* Si3≡C• center with its central C replaced by Sb near the polar-face 4H-SiC/SiO2 interface, 1.0 Å deep in 4H-SiC, interface 2, C-face (000-1) 4H-SiC/SiO2: DFT-HSE06 (remark: one site in one model; one charge is only metastable; its depth differs with its charge; this method missed its lab check) defect level (+2/+1) above EV of 4H-SiC -0.11 eV